Computed values

compound & symmetry & measured & method & result \\
\hline
trigonal Be$_{15}$Al$_2$Si$_2$C$_{11}$ & P3m1 & - & r2SCAN & computed band gap 0.52 eV \\
CsEuZnO3 & Cmcm & - & r2SCAN & formation energy -2.17 eV/atom \\
monoclinic Tl$_2$Sn$_2$S$_3$ & C2/c & - & r2SCAN+rVV10 & formation energy -0.49 eV/atom \\
Cs2NiSbAs & P21/m & - & r2SCAN & formation energy -0.50 eV/atom \\
wulfenite (PbMoO$_4$) & - & density = 6.9 g/cm³ (scheelite type, single crystal) & PBE & density 6.52 g/cm³; energy above competing phases -75 meV/atom; cohesive energy 5.46 eV/atom \\
Mg2Ir5ZnB2 & P4/mbm & - & PBE & shear modulus 49.9 GPa; Young's modulus 139 GPa \\
monoclinic MoP$_4$ & C2/c & - & r2SCAN+rVV10 & formation energy -0.41 eV/atom \\
Cs2BeB2O5 & Imm2 & - & r2SCAN+rVV10 & volume 16.9 Å³/atom \\
cubic CaSnF$_6$ & Fm$\bar{3}$m & - & HSE06 & computed least direct gap 8.10 eV; density 3.00 g/cm³; energy above competing phases -132 meV/atom \\
orthorhombic PdMoF$_7$ & Imma & - & r2SCAN+U & magnetic moment 0.11 μB/atom \\
tetragonal FeTaO$_4$ & I4$_1$md & - & r2SCAN+U with spin-orbit coupling & canting angle 0.00 °; weak moment per magnetic atom 0.000 μB \\
orthorhombic LuMn$_2$O$_5$ & Pbam & - & PBEsol+DMFT at 600 K & magnetic ions' share of the states at the poorer edge of the gap by DMFT, taken as 0 if there is no gap or a wide band sets it 33 %; mean lasting moment of the Mn atoms by DMFT 3.4 μB \\
CuClF & Pmmn & - & r2SCAN+rVV10 & volume 17.3 Å³/atom \\
cubic MgSiF$_6$ & Fm$\bar{3}$m & - & DD-RSH-CAM & computed band gap 15.36 eV \\
monoclinic KNa$_2$FeF$_6$ & C2/m & - & r2SCAN+U & magnetic moment 0.00 μB/atom \\
Mo2SiS & P-6m2 & - & PBE & formation energy -0.38 eV/atom \\